Calculated properties

Crystal, Case, Method, Remark, Result
amorphous phase of In-Ga-Zn-O with 1:3:6 cation stoichiometry, "O atom (bonded to 1 In and 2 Zn; 2.99 Å from the defect) at an O vacancy (charge 0; the missing O was bonded to 1 In, 2 Ga and 1 Zn; nearest metals Ga at 1.7 Å, Ga at 1.7 Å, Zn at 1.8 Å, In at 2.7 Å and Ga at 3.2 Å)", HSE06 on r²SCAN geometries, "such values missed their lab check; a learned potential made the glass; the sign means little, as η is near 1", ¹⁷O quadrupolar coupling constant C_Q -3.68 MHz
"indium gallium oxide (amorphous, 3 In per 1 Ga)", "O atom (bonded to 2 In and 1 Ga at 1.89 to 2.11 Å), defect-free, melt-quenched sample 4", r²SCAN with semicore states, such values missed their lab check; a learned potential made the glass, ¹⁷O quadrupolar coupling constant C_Q 4.84 MHz
"indium zinc oxide (amorphous, 1 In per 1 Zn)", "O atom (bonded to 3 In and 1 Zn; 3.54 Å from the defect) at interstitial H (charge +1; as a hydroxyl; nearest metals In at 2.5 Å, In at 2.6 Å, In at 2.9 Å, In at 3.2 Å and Zn at 3.2 Å)", HSE06 on r²SCAN geometries, "such values missed their lab check; a learned potential made the glass; includes a lasting rearrangement of the glass; the sign means little, as η is near 1", ¹⁷O quadrupolar coupling constant C_Q -2.00 MHz
a-InGaZnO₄ at a low density of 4.75 g/cm³, "O atom (bonded to 2 In and 2 Zn; 3.85 Å from the defect) at interstitial H (charge -1; as H on metal; nearest metals Ga at 1.6 Å, In at 2.9 Å, Zn at 2.9 Å, In at 3.1 Å and Zn at 3.1 Å)", HSE06 on r²SCAN geometries, such values missed their lab check; a learned potential made the glass; the structure isn't a minimum in HSE06; usually not the lowest form at this charge; includes a lasting rearrangement of the glass, ¹⁷O quadrupolar coupling constant C_Q -3.05 MHz
amorphous phase of In-Ga-Zn-O with 4:2:3 cation stoichiometry, "O atom (bonded to 2 In and 2 Zn at 1.98 to 2.22 Å), defect-free, melt-quenched sample 4", HSE06 on r²SCAN geometries, such values missed their lab check; a learned potential made the glass, ¹⁷O quadrupolar coupling constant C_Q -3.06 MHz
amorphous phase of In-Ga-Zn-O with 4:1:1 cation stoichiometry, "O atom (bonded to 4 In; 3.49 Å from the defect) at interstitial H (charge -1; as H on metal; nearest metals In at 1.8 Å, In at 2.0 Å, In at 2.9 Å, In at 3.0 Å and Ga at 3.0 Å)", DFT (r2SCAN), such values missed their lab check; a learned potential made the glass; usually not the lowest form at this charge, ¹⁷O quadrupolar coupling constant C_Q -2.74 MHz; electric field gradient asymmetry parameter 0.48
amorphous In-Zn oxide (In:Zn = 2:1), "O atom (bonded to 3 In at 2.05 to 2.13 Å), defect-free, quenched sample 1", DFT (r2SCAN), such values missed their lab check; a learned potential made the glass, ¹⁷O quadrupolar coupling constant C_Q 5.53 MHz; electric field gradient asymmetry parameter 0.65
amorphous In-Ga-Zn oxide (In:Ga:Zn = 1:2:1), "O atom (bonded to 2 Ga and 1 Zn at 1.82 to 2.07 Å), defect-free, quenched sample 1", HSE06 on r²SCAN geometries, such values missed their lab check; a learned potential made the glass, ¹⁷O quadrupolar coupling constant C_Q 5.76 MHz
"gallium zinc oxide (amorphous, 1 Ga per 5 Zn)", "O atom (bonded to 4 Zn at 1.91 to 1.97 Å), defect-free, melt-quenched sample 1", r²SCAN with semicore states, such values missed their lab check; a learned potential made the glass, ¹⁷O quadrupolar coupling constant C_Q 0.93 MHz
amorphous In-Zn oxide (In:Zn = 1:2), "O atom (bonded to 1 In and 3 Zn; 3.67 Å from the defect) at an O vacancy (charge +2; the missing O was bonded to 3 In and 2 Zn; nearest metals Zn at 2.2 Å, In at 2.4 Å, In at 2.4 Å, Zn at 2.4 Å and In at 2.6 Å)", DFT (r2SCAN), such values missed their lab check; a learned potential made the glass, ¹⁷O quadrupolar coupling constant C_Q 2.18 MHz; electric field gradient asymmetry parameter 0.88
amorphous In-Ga-Zn oxide (In:Ga:Zn = 2:1:2), "O atom (bonded to 1 In and 3 Zn; 4.00 Å from the defect) at interstitial H (charge -1; as H on metal; nearest metals Zn at 1.8 Å, In at 1.9 Å, Zn at 2.4 Å, In at 3.3 Å and Zn at 3.4 Å)", DFT (r2SCAN), such values missed their lab check; a learned potential made the glass; usually not the lowest form at this charge, ¹⁷O quadrupolar coupling constant C_Q 2.03 MHz; electric field gradient asymmetry parameter 0.57
"gallium zinc oxide (amorphous, 1 Ga per 2 Zn)", "O atom (bonded to 2 Ga and 1 Zn; to 2 Ga without the defect; 3.43 Å from the defect) at an O vacancy holding two H (charge 0; as two H on metals; the missing O was bonded to 2 Ga and 1 Zn; nearest metals Ga at 1.8 Å, Zn at 2.0 Å, Zn at 2.5 Å, Zn at 2.6 Å and Zn at 3.5 Å)", HSE06 on r²SCAN geometries, such values missed their lab check; a learned potential made the glass; includes a lasting rearrangement of the glass, ¹⁷O quadrupolar coupling constant C_Q 5.21 MHz
amorphous phase of In-Ga-Zn-O with 10:1:1 cation stoichiometry, "O atom (of a hydroxyl; neighbours Zn at 2.12 Å (which has 4 O), In at 2.19 Å (5 O), In at 2.20 Å (6 O); H at 0.982 Å; 0.98 Å from the defect) at interstitial H (charge +1; as a hydroxyl; nearest metals In at 2.5 Å, In at 2.6 Å, Zn at 2.8 Å, In at 3.1 Å and Ga at 3.3 Å)", HSE06 on r²SCAN geometries, such values missed their lab check; a learned potential made the glass, ¹⁷O quadrupolar coupling constant C_Q -5.58 MHz; electric field gradient asymmetry parameter 0.54
amorphous phase of In-Ga-Zn-O with 5:1:6 cation stoichiometry, "O atom (bonded to 1 In and 3 Zn; 2.96 Å from the defect) at an O vacancy holding one H (charge -1; as H on metal; the missing O was bonded to 2 In and 2 Zn; nearest metals Zn at 1.8 Å, In at 2.0 Å, Zn at 2.3 Å, In at 2.7 Å and In at 3.7 Å)", DFT (r2SCAN), "such values missed their lab check; a learned potential made the glass; it may ionize in a larger cell; metals trap two of the electrons, and in HSE06 such forms are almost never as stable as charge +1; the sign means little, as η is near 1", ¹⁷O quadrupolar coupling constant C_Q -2.36 MHz; electric field gradient asymmetry parameter 0.94
amorphous In-Ga-Zn oxide (In:Ga:Zn = 3:2:1), "O atom (bonded to 2 In, 1 Ga and 1 Zn at 1.97 to 2.20 Å), defect-free, quenched sample 2", r²SCAN with semicore states, "such values missed their lab check; a learned potential made the glass; the sign means little, as η is near 1", ¹⁷O quadrupolar coupling constant C_Q 1.70 MHz
amorphous In-Ga oxide (In:Ga = 1:1), "O atom (bonded to 1 In and 2 Ga; 2.71 Å from the defect) at an O vacancy (charge +2; the missing O was bonded to 2 In and 1 Ga; nearest metals In at 2.1 Å, Ga at 2.5 Å, In at 2.6 Å, In at 3.2 Å and In at 3.3 Å)", HSE06 on r²SCAN geometries, such values missed their lab check; a learned potential made the glass; includes a lasting rearrangement of the glass, ¹⁷O quadrupolar coupling constant C_Q 5.19 MHz
amorphous phase of In-Ga-Zn-O with 2:2:1 cation stoichiometry, "O atom (bonded to 2 In and 1 Ga; 2.95 Å from the defect) at interstitial H (charge -1; as H on metal; nearest metals Ga at 1.7 Å, Zn at 1.7 Å, In at 3.0 Å, Ga at 3.0 Å and In at 3.2 Å)", DFT (r2SCAN), such values missed their lab check; a learned potential made the glass; usually not the lowest form at this charge; includes a lasting rearrangement of the glass, ¹⁷O quadrupolar coupling constant C_Q 5.19 MHz; electric field gradient asymmetry parameter 0.59
In₂O₃ (amorphous), "O atom (bonded to 4 In at 2.10 to 2.44 Å), defect-free, melt-quenched sample 4", r²SCAN with semicore states, such values missed their lab check; a learned potential made the glass, ¹⁷O quadrupolar coupling constant C_Q -2.08 MHz
amorphous phase of In-Ga-Zn-O with 2:3:1 cation stoichiometry, "O atom (bonded to 2 In and 1 Ga; 3.29 Å from the defect) at interstitial H (charge -1; as H on metal; nearest metals In at 1.8 Å, In at 2.1 Å, Ga at 2.9 Å, In at 3.0 Å and Ga at 3.4 Å)", HSE06 on r²SCAN geometries, such values missed their lab check; a learned potential made the glass; usually not the lowest form at this charge, ¹⁷O quadrupolar coupling constant C_Q 4.68 MHz
Ga₂O₃ (amorphous), "O atom (bonded to 4 Ga; 3.65 Å from the defect) at an O vacancy (charge +2; the missing O was bonded to 3 Ga; nearest metals Ga at 2.1 Å, Ga at 2.4 Å, Ga at 3.0 Å, Ga at 3.2 Å and Ga at 3.5 Å)", DFT (r2SCAN), such values missed their lab check; a learned potential made the glass; the structure isn't a minimum in HSE06; includes a lasting rearrangement of the glass, ¹⁷O quadrupolar coupling constant C_Q 2.04 MHz; electric field gradient asymmetry parameter 0.36
amorphous In-Zn oxide (In:Zn = 1:3), "O atom (bonded to 1 In and 3 Zn; 2.69 Å from the defect) at interstitial H (charge +1; as a hydroxyl; nearest metals Zn at 2.5 Å, Zn at 2.5 Å, Zn at 2.6 Å, Zn at 2.6 Å and Zn at 2.6 Å)", HSE06 on r²SCAN geometries, such values missed their lab check; a learned potential made the glass; includes a lasting rearrangement of the glass, ¹⁷O quadrupolar coupling constant C_Q 3.15 MHz
amorphous phase of In-Ga-Zn-O with 1:1:2 cation stoichiometry, "O atom (of a hydroxyl; neighbours Zn at 2.09 Å (which has 4 O), In at 2.32 Å (5 O); H at 0.975 Å; 0.98 Å from the defect) at an O vacancy holding two H (charge +2; as one H on metal and a hydroxyl; the missing O was bonded to 3 In and 1 Zn; nearest metals Zn at 1.9 Å, In at 2.0 Å, In at 2.3 Å, In at 2.9 Å and Zn at 3.7 Å)", LAK on r²SCAN geometries, such values missed their lab check; a learned potential made the glass, ¹⁷O quadrupolar coupling constant C_Q -5.80 MHz; electric field gradient asymmetry parameter 0.81
"indium gallium oxide (amorphous, 2 In per 1 Ga)", "O atom (bonded to 2 In and 1 Ga; 2.27 Å from the defect) at an O vacancy (charge +2; the missing O was bonded to 2 In and 1 Ga; nearest metals Ga at 1.8 Å, In at 2.5 Å, In at 2.6 Å, In at 2.9 Å and In at 3.4 Å)", HSE06 on r²SCAN geometries, such values missed their lab check; a learned potential made the glass; includes a lasting rearrangement of the glass, ¹⁷O quadrupolar coupling constant C_Q 4.59 MHz
amorphous In-Ga-Zn oxide (In:Ga:Zn = 2:1:3), "O atom (bonded to 2 In and 1 Zn; to 2 In and 2 Zn without the defect; 2.38 Å from the defect) at an O vacancy holding one H (charge +1; as H on metal; the missing O was bonded to 1 In, 2 Ga and 1 Zn; nearest metals Ga at 1.8 Å, Zn at 2.0 Å, Ga at 2.3 Å, In at 2.6 Å and In at 3.3 Å)", HSE06 on r²SCAN geometries, such values missed their lab check; a learned potential made the glass, ¹⁷O quadrupolar coupling constant C_Q 3.74 MHz